With RPBE//rev-vdW-DF2, we obtain for CH adlayer on the Ni/Si-terminated NiSi(111) surface (in-plane cell area 1.16 nm²) (remark: not checked against measurements; the surface itself rearranges) an E_form per adsorbate (mean, 6.9 nm⁻², reference states CH₄(g), H₂(g)) of 1.59 eV, an E_form per adsorbate (mean, 10.4 nm⁻², reference states CH₄(g), H₂(g)) of 1.71 eV, an E_form per adsorbate (mean, 11.2 nm⁻², reference states CH₄(g), H₂(g)) of 1.83 eV and an E_form per adsorbate (mean, 12.1 nm⁻², reference states CH₄(g), H₂(g)) of 1.99 eV.

Calculations on aqueous [Cu(C3H6NO3)(H2O)4]⁺ (octahedral, doublet, ligand bound by 1 amine N and 1 carboxyl O, protonated at alcohol O; ligand, in any protonation state: L-serinate) with B3LYP-D4/C-PCM with no outer waters yield a highest normal-mode frequency (harmonic) of 3844 cm-1.